* gaseous VCl3(NHMe), name: trichloro(methylamido)vanadium: PBE0-D3(BJ)//ωB97X-D3(BJ) (remark: not checked against measurements) vertical EA 2.35 eV, adiabatic electron affinity (AEA) 2.90 eV, anion VDE 3.33 eV
* gaseous GeF2I2, name: difluorodiiodogermane: PBE0-D3(BJ)//ωB97X-D3(BJ) (remark: not checked against measurements; probably a little low, as the bonds to iodine come out too short) vertical EA 1.19 eV, anion VDE 3.38 eV
* gaseous CoCp, name: (cyclopentadienyl)cobalt: r²SCAN-D4//ωB97X-D3(BJ) (remark: not checked against measurements) vertical EA 0.95 eV
* gaseous Ni(MeCp)F, name: fluoro(methylcyclopentadienyl)nickel: r²SCAN-D4//ωB97X-D3(BJ) (remark: not checked against measurements; the double hybrid and the other functionals disagree) vertical EA 0.85 eV, adiabatic electron affinity (AEA) 1.02 eV, anion VDE 1.66 eV